Simulation summary

We ran B3LYP-D4/C-PCM with 12 explicit outer waters on [MnF2(OH)(H2O)3]⁻ in aqueous solution (oct., spin mult. 6) and found that its mean bond length from Mn to F is 2.102 Å, its mean bond length from Mn to hydroxide is 2.143 Å, its mean bond length from Mn to water is 2.302 Å, its number of hydrogen bonds donated to the outer waters is 4 and its number of hydrogen bonds accepted from the outer waters is 7.